Calculated properties

At the PBEsol (partly with r2SCAN force constants) + T-matrix and Boltzmann transport level, a platinum-on-magnesium substitution in MgO (Fm3̄m) (neutral, 2 unpaired electrons, 1e20 defects/cm³) (remark: the same calculation in r2SCAN missed its lab check; leaves out scattering by the defect's spin or reorientation) shows a mean phonon-defect scattering rate (2 THz) of 12 ns⁻¹, a mean phonon-defect scattering rate (3 THz) of 470 ns⁻¹, a mean phonon-defect scattering rate (4 THz) of 170 ns⁻¹, a mean phonon-defect scattering rate (6 THz) of 55 ns⁻¹, a mean phonon-defect scattering rate (8 THz) of 54 ns⁻¹ and a mean phonon-defect scattering rate (12 THz) of 120 ns⁻¹. According to PBEsol (partly with r2SCAN force constants) + T-matrix and Boltzmann transport, a phosphorus-on-nitrogen substitution in wurtzite GaN (P6₃mc) (neutral, 1e20 defects/cm³) (remark: the same calculation in r2SCAN missed its lab check) has a mean phonon-defect scattering rate (1 THz) of 0.031 ns⁻¹, a mean phonon-defect scattering rate (1.5 THz) of 0.18 ns⁻¹, a mean phonon-defect scattering rate (2 THz) of 0.76 ns⁻¹, a mean phonon-defect scattering rate (3 THz) of 10 ns⁻¹, a mean phonon-defect scattering rate (4 THz) of 75 ns⁻¹ and a mean phonon-defect scattering rate (6 THz) of 40 ns⁻¹. At the r2SCAN + T-matrix and Boltzmann transport level, a gold-on-aluminum substitution in α-Al₂O₃ (charge -2, Au relaxed off the site, no free-carrier scattering, 1e20 defects/cm³) (remark: this method missed its lab check on dopants that give free carriers; the defect's scattering is probably a little low) shows a mean phonon-defect scattering rate (2 THz) of 48 ns⁻¹, a mean phonon-defect scattering rate (3 THz) of 110 ns⁻¹, a mean phonon-defect scattering rate (4 THz) of 49 ns⁻¹, a mean phonon-defect scattering rate (6 THz) of 130 ns⁻¹, a mean phonon-defect scattering rate (8 THz) of 200 ns⁻¹ and a mean phonon-defect scattering rate (12 THz) of 230 ns⁻¹. At the PBEsol (partly with r2SCAN force constants) + T-matrix and Boltzmann transport level, an arsenic substitutional in diamond-cubic Ge (Fd3̄m) (charge +1, no free-carrier scattering, 1e20 defects/cm³) (remark: the same calculation in r2SCAN missed its lab check on dopants that give free carriers; the host's gap nearly or wholly closes in this functional) shows a mean phonon-defect scattering rate (0.5 THz) of 0.00087 ns⁻¹, a mean phonon-defect scattering rate (1 THz) of 0.021 ns⁻¹, a mean phonon-defect scattering rate (1.5 THz) of 0.23 ns⁻¹, a mean phonon-defect scattering rate (2 THz) of 4.2 ns⁻¹, a mean phonon-defect scattering rate (3 THz) of 2.2 ns⁻¹ and a mean phonon-defect scattering rate (4 THz) of 0.98 ns⁻¹. According to r2SCAN + T-matrix and Boltzmann transport, a silicon-on-phosphorus substitution in zincblende GaP (charge -1, no free-carrier scattering, 1e20 defects/cm³) (remark: this method missed its lab check on dopants that give free carriers; the defect's scattering is probably a little low) has a mean phonon-defect scattering rate (0.5 THz) of 0.00078 ns⁻¹, a mean phonon-defect scattering rate (1 THz) of 0.014 ns⁻¹, a mean phonon-defect scattering rate (1.5 THz) of 0.095 ns⁻¹, a mean phonon-defect scattering rate (2 THz) of 0.57 ns⁻¹ and a mean phonon-defect scattering rate (3 THz) of 15 ns⁻¹. According to PBEsol (partly with r2SCAN force constants) + T-matrix and Boltzmann transport, a magnesium-on-indium substitution in ZnInGaO₄ (R3m) (ordered model, charge -1, no free-carrier scattering, 1e20 defects/cm³) (remark: the same calculation in r2SCAN missed its lab check on dopants that give free carriers; the defect's scattering is probably a little low; the real, disordered material conducts heat much less well) has a mean phonon-defect scattering rate (0.5 THz) of 0.016 ns⁻¹, a mean phonon-defect scattering rate (1 THz) of 0.23 ns⁻¹, a mean phonon-defect scattering rate (1.5 THz) of 1.1 ns⁻¹, a mean phonon-defect scattering rate (2 THz) of 2.3 ns⁻¹, a mean phonon-defect scattering rate (3 THz) of 18 ns⁻¹ and a mean phonon-defect scattering rate (4 THz) of 42 ns⁻¹. At the HSE06 (partly with r2SCAN force constants) + T-matrix and Boltzmann transport level, an iron-on-germanium substitution in zincblende GeSi (ordered model, neutral, 1e20 defects/cm³) (remark: the same calculation in r2SCAN missed its lab check; from a small supercell, whose images affect the defect strongly; the real, disordered material conducts heat much less well) shows a mean phonon-defect scattering rate (0.5 THz) of 0.012 ns⁻¹, a mean phonon-defect scattering rate (1 THz) of 0.19 ns⁻¹, a mean phonon-defect scattering rate (1.5 THz) of 1.0 ns⁻¹, a mean phonon-defect scattering rate (2 THz) of 3.8 ns⁻¹, a mean phonon-defect scattering rate (3 THz) of 26 ns⁻¹ and a mean phonon-defect scattering rate (4 THz) of 29 ns⁻¹. At the PBEsol (partly with r2SCAN force constants) + T-matrix and Boltzmann transport level, interstitial Na in BN (F-43m) (charge +1, no free-carrier scattering, 1e20 defects/cm³) (remark: the same calculation in r2SCAN missed its lab check on dopants that give free carriers; the defect's scattering is probably a little low) shows a mean phonon-defect scattering rate (3 THz) of 0.75 ns⁻¹, a mean phonon-defect scattering rate (4 THz) of 2.7 ns⁻¹, a mean phonon-defect scattering rate (6 THz) of 20 ns⁻¹, a mean phonon-defect scattering rate (8 THz) of 130 ns⁻¹, a mean phonon-defect scattering rate (12 THz) of 240 ns⁻¹ and a mean phonon-defect scattering rate (16 THz) of 200 ns⁻¹. At the PBEsol (partly with r2SCAN force constants) + T-matrix and Boltzmann transport level, a tellurium-on-carbon substitution in 4H-SiC (4H polytype, quasi-cubic (k) C site, charge +2, no free-carrier scattering, 1e20 defects/cm³) (remark: the same calculation in r2SCAN missed its lab check on dopants that give free carriers; the defect's scattering is probably a little low; from a small supercell, whose images affect the defect strongly) shows a mean phonon-defect scattering rate (2 THz) of 3.1 ns⁻¹, a mean phonon-defect scattering rate (3 THz) of 170 ns⁻¹, a mean phonon-defect scattering rate (4 THz) of 510 ns⁻¹, a mean phonon-defect scattering rate (6 THz) of 64 ns⁻¹, a mean phonon-defect scattering rate (8 THz) of 120 ns⁻¹ and a mean phonon-defect scattering rate (12 THz) of 140 ns⁻¹. According to PBEsol (partly with r2SCAN force constants) + T-matrix and Boltzmann transport, the boron interstitial in ZB InP (charge +1, no free-carrier scattering, 1e20 defects/cm³) (remark: the same calculation in r2SCAN missed its lab check on dopants that give free carriers; the defect's scattering is probably a little low) has a mean phonon-defect scattering rate (0.5 THz) of 0.070 ns⁻¹, a mean phonon-defect scattering rate (1 THz) of 4.0 ns⁻¹, a mean phonon-defect scattering rate (1.5 THz) of 64 ns⁻¹, a mean phonon-defect scattering rate (2 THz) of 49 ns⁻¹ and a mean phonon-defect scattering rate (3 THz) of 69 ns⁻¹. At the HSE06 (partly with r2SCAN force constants) + T-matrix and Boltzmann transport level, a boron-on-zinc substitution in cubic ZnSe (charge +1, no free-carrier scattering, 1e20 defects/cm³) (remark: the same calculation in r2SCAN missed its lab check on dopants that give free carriers; the defect's scattering is probably a little low) shows a mean phonon-defect scattering rate (0.5 THz) of 0.037 ns⁻¹, a mean phonon-defect scattering rate (1 THz) of 0.86 ns⁻¹, a mean phonon-defect scattering rate (1.5 THz) of 7.8 ns⁻¹, a mean phonon-defect scattering rate (2 THz) of 33 ns⁻¹ and a mean phonon-defect scattering rate (3 THz) of 76 ns⁻¹. According to PBEsol (partly with r2SCAN force constants) + T-matrix and Boltzmann transport, W on Ga's site in beta-Ga2O3 (C2/m) (octahedral Ga site, charge +3, no free-carrier scattering, 1e20 defects/cm³) (remark: the same calculation in r2SCAN missed its lab check on dopants that give free carriers; the defect's scattering is probably a little low; the change in the bonds probably reaches beyond the atoms calculated; the longest shear waves are probably too slow) has a mean phonon-defect scattering rate (1 THz) of 17 ns⁻¹. At the HSE06 (partly with r2SCAN force constants) + T-matrix and Boltzmann transport level, N on P's site in zinc-blende AlP (F-43m) (neutral, 1e20 defects/cm³) (remark: the same calculation in r2SCAN missed its lab check) shows a mean phonon-defect scattering rate (1 THz) of 0.024 ns⁻¹, a mean phonon-defect scattering rate (1.5 THz) of 0.17 ns⁻¹, a mean phonon-defect scattering rate (2 THz) of 0.79 ns⁻¹, a mean phonon-defect scattering rate (3 THz) of 7.3 ns⁻¹, a mean phonon-defect scattering rate (4 THz) of 34 ns⁻¹ and a mean phonon-defect scattering rate (6 THz) of 130 ns⁻¹. According to PBEsol (partly with r2SCAN force constants) + T-matrix and Boltzmann transport, a magnesium-on-hafnium substitution in monoclinic HfO₂ (P2₁/c) (charge -2, no free-carrier scattering, 1e20 defects/cm³) (remark: the same calculation in r2SCAN missed its lab check on dopants that give free carriers; the defect's scattering is probably a little low; the host's anharmonic force constants fit less well than usual) has a mean phonon-defect scattering rate (1.5 THz) of 5.6 ns⁻¹, a mean phonon-defect scattering rate (2 THz) of 19 ns⁻¹, a mean phonon-defect scattering rate (3 THz) of 48 ns⁻¹, a mean phonon-defect scattering rate (4 THz) of 65 ns⁻¹, a mean phonon-defect scattering rate (6 THz) of 78 ns⁻¹ and a mean phonon-defect scattering rate (8 THz) of 96 ns⁻¹. At the HSE06 (partly with r2SCAN force constants) + T-matrix and Boltzmann transport level, an oxygen substitutional in diamond cubic Si (Fd3̄m) (neutral, O relaxed off the site, like an interstitial beside a vacancy, 1e20 defects/cm³) (remark: the same calculation in r2SCAN missed its lab check; from a small supercell, whose images affect the defect strongly) shows a mean phonon-defect scattering rate (1 THz) of 0.93 ns⁻¹, a mean phonon-defect scattering rate (1.5 THz) of 12 ns⁻¹, a mean phonon-defect scattering rate (2 THz) of 270 ns⁻¹, a mean phonon-defect scattering rate (3 THz) of 53 ns⁻¹, a mean phonon-defect scattering rate (4 THz) of 120 ns⁻¹ and a mean phonon-defect scattering rate (6 THz) of 150 ns⁻¹. At the HSE06 (partly with r2SCAN force constants) + T-matrix and Boltzmann transport level, the iron interstitial in 2H-AlN (charge +2, no free-carrier scattering, 1e20 defects/cm³) (remark: the same calculation in r2SCAN missed its lab check on dopants that give free carriers; the defect's scattering is probably a little low) shows a mean phonon-defect scattering rate (2 THz) of 0.74 ns⁻¹, a mean phonon-defect scattering rate (3 THz) of 4.1 ns⁻¹, a mean phonon-defect scattering rate (4 THz) of 14 ns⁻¹, a mean phonon-defect scattering rate (6 THz) of 67 ns⁻¹, a mean phonon-defect scattering rate (8 THz) of 120 ns⁻¹ and a mean phonon-defect scattering rate (12 THz) of 150 ns⁻¹.